First-principles data

Pb8Se3STe4 (I4/mmm); r2SCAN (remark: doubtful: the cell and its end members may not have kept one structure); energy of mixing ΔE_mix (reference states: Pb2SeTe and Pb2STe, both in space group P4/mmm): -0.507 meV/atom